Q: What does WC give for CdKRbO2 (110) in I4mm (thickness t = 11.3 Å) (remark: doubtful: it includes the strain energy of another functional's geometry)?
A: The E_surf is 0.25 J m-2.

Q: What does r2SCAN+rVV10+SOC give for Zn4HgS3Te2 (010) in Cm (thickness t = 4.1 Å) (remark: doubtful: it includes the strain energy of another functional's geometry)?
A: The E_surf is 0.35 J m-2.

Task: estimate the DFT (r2SCAN) result for P substituting for As in YZrAs in P4/nmm (1 in 8).
Answer: length of lattice vector a 4.114 Å, c 7.884 Å, average distance from the impurity site to the 9 nearest atoms 2.929 Å and change in cell volume per atom -0.689 %

Q: What does DFT (r2SCAN) give for Ag replacing Si (Ag_Si) in A15 trichromium silicide (1 of 8 replaced)?
A: The substitution energy is 4.07 eV.

Task: estimate the hybrid DFT (HSE06) result for MnY2AsO8 (100) in I-4m2 (thickness t = 7.1 Å).
Answer: E_vac − E_CBM 4.50 eV

Q: What does OFR2 give for titanium trialuminide in I4/mmm?
A: The density of states within about 0.4 eV of the Fermi energy is 0.379 states/eV per atom.

Task: estimate the EAM (force field) result for NiMo2 (101) in I4/mcm (thickness t = 9.2 Å).
Answer: E_surf 2.25 J m-2

Q: What does DFT (r2SCAN) give for Ca3Cu3AsPSb in P-62c?
A: The density ρ is 5.134 g/cm3, the mean nearest-neighbour (NN) spacing is 2.703 Å, the length of lattice vector a is 6.875 Å, the c is 8.511 Å, the mean separation ⟨d⟩ between arsenic and its 9 closest neighbors is 2.849 Å and the mean separation ⟨d⟩ between phosphorus and its 9 closest neighbors is 2.798 Å.

Q: What does MS-PBEl give for MoTaAs2 in P-3m1?
A: The density of states within about 0.2 eV of the Fermi energy is 0.419 states/eV per atom and the ⟨vF⟩ is 4.576 10⁵ m/s.

Task: estimate the r2SCAN+SOC result for the (101) surface of LaSc5Zn4 in P4/mmm (9.8 Å film).
Answer: work function Φ 3.54 eV

Q: What does DFT (r2SCAN) give for Sn6Cu2Au3Co (100) in C2/m (thickness t = 6.5 Å)?
A: The density of states within about 0.2 eV of the Fermi energy is 0.505 states/eV per atom.

Q: What does DFT (PBEsol) give for In2Au5 in C2/c?
A: The bulk modulus K is 117 GPa.

Task: estimate the HSE06+D3(BJ) result for P replacing S (P_S) (site 4 of 7) in W3NbS7Te in P3m1 (1 of 21 replaced).
Answer: substitution energy 1.89 eV

Q: What does DFT (r2SCAN) give for Sn replacing Bi (Sn_Bi) (site 1 of 4) in Bi3O5 in P-1 (1 of 12 replaced)?
A: The total spin magnetic moment of the cell is 1 μ_B and the maximum local spin moment is 0.212 μ_B.

Q: What does r2SCAN50 give for YKSiS4 in P21?
A: The computed VBM–CBM gap is 6.58 eV.

Q: What does r2SCAN+SOC give for RhRuMgSi in F-43m (remark: doubtful: it includes the strain energy of another functional's geometry)?
A: The formation energy per atom is -0.63 eV atom⁻¹.